| crystal | symmetry | case | method | remark | result |
|---|---|---|---|---|---|
| TaHfC2 | R-3m, #166 | - | GGA-PBE | - | density of states within about 0.2 eV of the Fermi level 0.284 states/eV per atom; mean Fermi velocity 7.326 10⁵ m/s |
| rock-salt ScN | Fm-3m | on the lattice of HfN | GGA-PBEsol | - | density of states within about 0.2 eV of the Fermi level 0.029 states/eV per atom |
| MoTiHf2Si4 | Pmmm, #47 | under 8 GPa pressure | DFT-LDA | - | density of states within about 0.2 eV of the Fermi level 0.620 states/eV per atom |
| NbTiSr2O6 | I4/m, #87 | - | GGA-PBEsol | - | density of states within about 0.2 eV of the Fermi level 0.221 states/eV per atom |
| zinc-blende Sn0.5Ge0.5 | - | - | SCAN | doubtful | density of states within about 0.2 eV of the Fermi level 0.034 states/eV per atom |
| TaTe2 | - | two-dimensional crystal | GGA-PBE | - | density of states within about 0.2 eV of the Fermi level 0.966 states/eV per atom |
| zeta′-SnAu5 | - | under uniaxial strain of -4.5% in the [1-100] direction | PBE+D3(BJ) | - | density of states within about 0.2 eV of the Fermi level 0.264 states/eV per atom |
| Ni3PtGe2Si2 | Pm, #6 | -0.5% (001) biaxial strain | GGA-PBE | - | density of states within about 0.2 eV of the Fermi level 0.342 states/eV per atom; energy relative to the unstrained cell 0.485 meV/atom; mean in-plane stress, positive in tension -1.045 GPa |
| ScZrRu3Ni3 | P-4m2 | -0.8% uniaxial strain along [110] | GGA-PBEsol | - | density of states within about 0.2 eV of the Fermi level 1.021 states/eV per atom; energy relative to the unstrained cell 0.713 meV/atom; uniaxial stress, positive in tension -1.833 GPa |
| RuV2CoO6 | R3, #146 | +2% (0001) biaxial strain | rSCAN | doubtful: the run may have ended in a false, metastable or unconverged electronic or spin state | density of states within about 0.2 eV of the Fermi level 0.684 states/eV per atom; spin polarisation near the Fermi level 34.22 %; largest spin moment on one atom 1.827 μB |
| BAlSb2 | P3m1, #156 | - | WC | - | density of states within about 0.2 eV of the Fermi level 0.108 states/eV per atom |
| HfTa2ZrSi4 | Pmm2 | +2% biaxial strain in the (001) plane | GGA-PBEsol | - | density of states within about 0.2 eV of the Fermi level 0.439 states/eV per atom |
| TiMoS4 | P-6m2 | +1.5% shear strain between [11-20] and [1-100] | r2SCAN+D3(BJ) | doubtful | density of states within about 0.2 eV of the Fermi level 0.144 states/eV per atom |
| RuBiO3 | R3c, #161 | [0001], [1-100] shear strain component = +6.75% | GGA-PBEsol | - | density of states within about 0.2 eV of the Fermi level 0.636 states/eV per atom; energy relative to the unstrained cell 14.80 meV/atom; shear stress 5.940 GPa |
| monoclinic CoGe | C2/m | +1.5% shear strain between [010] and [100] | r2SCAN meta-GGA | - | density of states within about 0.2 eV of the Fermi level 0.522 states/eV per atom |
| In2CuGeO6 | P-6m2, #187 | - | r2SCAN meta-GGA | doubtful | density of states within about 0.2 eV of the Fermi level 0.098 states/eV per atom; spin polarisation near the Fermi level -38.24 % |
| V2Se5 | I4/mmm | at 6 GPa | revPBE | doubtful: the k-mesh, or the interpolation on it, may be too coarse | density of states within about 0.2 eV of the Fermi level 0.742 states/eV per atom |
| MgCNi3 | Pm-3m, #221 | under 12 GPa pressure | GGA-PBEsol | - | density of states within about 0.2 eV of the Fermi level 0.830 states/eV per atom |
| Ti2Ta2CN | Pm, #6 | same cell size and shape as Hf2Ti2CN | GGA-PBE | - | density of states within about 0.2 eV of the Fermi level 0.512 states/eV per atom |
| 1T-NbSe2 | P-3m1, #164 | - | DFT-LDA | - | density of states within about 0.2 eV of the Fermi level 0.548 states/eV per atom; mean Fermi velocity 5.146 10⁵ m/s |
| Ge2TaAsTe5 | P3m1, #156 | - | optB88-vdW | - | density of states within about 0.2 eV of the Fermi level 0.659 states/eV per atom |
| NiCl2 | Fm-3m, #225 | - | vdW-DF-cx | doubtful | density of states within about 0.2 eV of the Fermi level 0.773 states/eV per atom; spin polarisation near the Fermi level -98.97 % |
| ordered W0.6Mo0.4N | Cm, #8 | +0.5% (100) biaxial strain | WC | - | density of states within about 0.2 eV of the Fermi level 0.510 states/eV per atom |
| PtAgCuAl | Pmmm | -1% biaxial strain in the (001) plane | GGA-PBEsol | - | density of states within about 0.2 eV of the Fermi level 0.364 states/eV per atom; mean Fermi velocity 7.125 10⁵ m/s; energy relative to the unstrained cell 2.434 meV/atom |
| zinc-blende BiGa | F-43m, #216 | same cell size and shape as GaSb | GGA-PBEsol | - | density of states within about 0.2 eV of the Fermi level 0.086 states/eV per atom |
| Co3PtGeSi3 | R3 | +0.75% biaxial strain in the (11-20) plane | GGA-PBE | - | density of states within about 0.2 eV of the Fermi level 0.463 states/eV per atom; energy relative to the unstrained cell 1.210 meV/atom; mean in-plane stress, positive in tension 2.160 GPa |
| SrVBi2 | I4/mmm | - | revPBE | - | density of states within about 0.2 eV of the Fermi level 0.448 states/eV per atom; spin polarisation near the Fermi level 68.67 %; largest spin moment on one atom 2.872 μB |
| Al2PtRh | P4/mmm, #123 | - | MS2 | - | density of states within about 0.2 eV of the Fermi level 0.403 states/eV per atom; mean Fermi velocity 6.021 10⁵ m/s |
| ordered GaP0.5As0.5 | R-3m, #166 | same cell size and shape as Al2PAs | PBE+SOC | - | density of states within about 0.2 eV of the Fermi level 0.442 states/eV per atom; mean Fermi velocity 8.256 10⁵ m/s |
| LiMn | Pm-3m, #221 | same cell size and shape as MnV | GGA-PBEsol | - | density of states within about 0.2 eV of the Fermi level 0.947 states/eV per atom; mean Fermi velocity 2.726 10⁵ m/s; spin polarisation near the Fermi level -56.88 %; largest spin moment on one atom 3.207 μB |
| TiNiSi4 | R-3m | - | DFT-LDA | - | density of states within about 0.2 eV of the Fermi level 0.343 states/eV per atom |
| CuNi | P4/nmm, #129 | - | r2SCAN meta-GGA | - | density of states within about 0.2 eV of the Fermi level 0.795 states/eV per atom; mean Fermi velocity 3.392 10⁵ m/s; spin polarisation near the Fermi level -62.77 %; largest spin moment on one atom 0.621 μB |